Simulation summary

cubic perovskite KTaO₃(110)/orthorhombic Sr₂In₂O₅(100) interface; r2SCAN+rVV10 with HSE06 band edges; valence offset (film less substrate) -1.67 eV; conduction offset (film less substrate) -0.54 eV
D8m W₅Si₃(101)/orthorhombic Si₂N₂O(110) junction; r2SCAN+rVV10 (remark: this method failed a lab check: work of separation); work of separation 2.83 J/m²
OsB₂(110)/Bi(0001) interface; r2SCAN+rVV10; work of separation 1.06 J/m²; contact angle 0 degrees; spacing 2.35 Å
NaCl-type NaI(100) contacted by cubic ZrN(100); r2SCAN+rVV10 with HSE06 band edges (remark: this method failed a lab check: a barrier's change between two metals on one substrate); electron barrier 0.13 eV; hole barrier 4.34 eV
TaPd₃/GaAs(110) metal-semiconductor junction; DFT (r2SCAN); interface energy 0.66 J/m²
substitutional Pb on Ge or Si sites at the Ge/Si₀.₂₅Ge₀.₇₅(001) interface, 1.59×10¹⁴ per cm²; DFT (r2SCAN) (remark: the alloy is an ordered stand-in); energy relative to the main interface site (in place of Ge, in the interior of Si0.25Ge0.75) 0.04 eV; energy relative to the main interface site (in place of Si, in the interior of Si0.25Ge0.75) 0.03 eV; energy relative to the main interface site (in place of Si, in the sixth atomic layer of Si0.25Ge0.75) 0.03 eV; energy relative to the main interface site (in place of Ge, in the third atomic layer of Si0.25Ge0.75) 0.03 eV; energy relative to the main interface site (in place of Ge, in the second atomic layer of Si0.25Ge0.75) 0.02 eV; energy relative to the main interface site (in place of Ge, in the first atomic layer of Si0.25Ge0.75) 0.04 eV
P63/mmc Ta2AlC(0001) on F-43m GaSb(110); r2SCAN+rVV10 with HSE06 band edges (remark: this method failed a lab check: a barrier's change between two metals on one substrate); electron barrier 0.20 eV; hole barrier 0.41 eV
a-Zn₀.₉Ta₀.₁O₀.₇N₀.₃–GaN interface; DFT (r2SCAN) (remark: a learned potential made the glass); insulator density 5.722 g/cm³; insulator's optical permittivity 4.759
tetragonal BaHfN₂(001)/cubic CaSe(100) junction; r2SCAN+rVV10; work of separation 1.05 J/m²; shortest distance across 2.76 Å; interface dipole -2.54 eV
ScCu on SiGe(001); r2SCAN with HSE06 band edges (remark: this method failed its lab check); electron barrier 0.25 eV; hole barrier 0.78 eV
I4/mcm Hf2Si(101) on P63/mmc GaSe(0001); r2SCAN+rVV10 (remark: this method failed a lab check: work of separation); work of separation 0.76 J/m²
CsCl-type TiRe(100)/hexagonal AuSn(101̄1) junction; r2SCAN+rVV10; work of separation 3.71 J/m²; shortest distance across 2.72 Å; contact potential 0.35 eV
rhombohedral GeSb₂Te₄(0001)/hexagonal WS₂(0001) junction; r2SCAN+rVV10; work of separation 0.28 J/m²; shortest distance across 3.49 Å; interface dipole -0.08 eV
B2 NdZn(100)/3R-CuCrO₂(11̄02) junction; r2SCAN+rVV10; shortest distance across 2.06 Å; interface dipole -1.25 eV
tetragonal Ti₅Se₄(100)/cubic RuSi(110) junction; r2SCAN+rVV10 (remark: this method failed a lab check: work of separation); work of separation 1.50 J/m²
tetragonal InGaSb₂(100) [zincblende (110)]/cubic Cu₃TaS₄(110) junction; r2SCAN+rVV10; work of separation 0.65 J/m²; shortest distance across 2.47 Å; interface dipole 0.10 eV
hexagonal Co(101̄0)/rhombohedral KYS₂(101̄1) junction; r2SCAN+rVV10; shortest distance across 2.22 Å; interface dipole 2.04 eV
LaAlO₃(112̄0)/Re(0001) interface; r2SCAN+rVV10; spacing 1.78 Å
a-Al₂O₃/largely disordered LaZr interface, with 4.5 O/nm² at the interface; DFT (r2SCAN) (remark: a learned potential made the glass; this method failed its lab check); effective work function 3.244 eV
VSi-terminated V₃Si(001)/Ca(111) interface; r2SCAN+rVV10; work of separation 2.47 J/m²; spacing 2.46 Å
cubic GaAs(110)/cubic KBr(110) junction; r2SCAN+rVV10; work of separation 0.25 J/m²; shortest distance across 2.50 Å; interface dipole 1.21 eV
In(101) on Ta2O5(111) (B-type pentoxide structure); r2SCAN+rVV10 (remark: this method failed a lab check: a work of adhesion's change between two substrates); work of separation 0.44 J/m²; work of adhesion (at most twice the metal's surface energy) 0.44 J/m²; contact angle 99 degrees
Ti/AlAs(001) metal-semiconductor junction; DFT (r2SCAN); interface energy -0.24 J/m²
AlGaAs (Al fraction 0.375)/AlGaAs (Al fraction 0.6875) heterostructure on a (001) GaAs substrate; HSE06 with spin–orbit coupling; electron barrier from the first layer into the second -0.040 eV; hole barrier from the first layer into the second 0.182 eV; theoretical first layer's gap 1.812 eV; theoretical second layer's gap 1.954 eV